Computed values

Within PET-OMat-S (machine-learned potential), Cu2AlFeS4 (I-4) is found to have an incompressibility of 72 GPa.
A neutral Ga vacancy defect in Rh7Ga (Fm-3m) (periodic cell with 32 atoms) was studied in r²SCAN+SOC, where its density of states within about 0.4 eV of the Fermi energy equals 1.066 states/eV per atom.
Within r²SCAN+D3(BJ), substitutional Sb on the Sn site (site 3 of 5) in CdSn5O6 (P1) (site fraction 1/15) (remark: doubtful: the cell may not be fully relaxed) is found to have a unit cell dimension a of 5.363 Å, a cell length b of 5.893 Å, a c-axis lattice parameter of 7.403 Å and a per-atom volume change ΔV/V_0 of -0.669 %.
Substitutional Br on the F site (2-fold site) in NaAgTl2F6 (R3) (site fraction 1/18) was studied in HSE06, where its unit cell dimension a equals 6.331 Å, its c-axis lattice parameter equals 16.23 Å, its mean distance between the dopant and its 2 nearest neighbours equals 2.683 Å and its per-atom volume change ΔV/V_0 equals 4.361 %.
Within OFR2, Sc4BiSb2 (I-42d) is found to have a density of states within about 0.4 eV of the Fermi energy of 0.993 states/eV per atom.
Ga2Al6N7P (P3m1) was studied in PBEsol, where its ΔE_f equals -1.07 eV/atom.
Within PBEsol, the (100) surface of MoNi8 (I4/mmm) (3.7 Å film) is found to have an average nearest-neighbor distance of 2.369 Å, a slab thickness between the outermost nuclei of 2.379 Å and a closest atom–atom distance of 2.247 Å.
Within LDA, substitutional Li on the In site in corundum-type indium oxide (25% Li doping) is found to have a total spin moment per cell of 2 μ_B and a max. atomic spin moment m_s of 0.343 μ_B.